{"formula": "FeCrF7", "sg": "Imma", "xc": "r²SCAN+U", "mean atomic volume [A^3/atom]": 13.8}
{"formula": "UInNS2", "sg": "#129", "xc": "r2SCAN meta-GGA", "mean atomic volume [A^3/atom]": 19.3}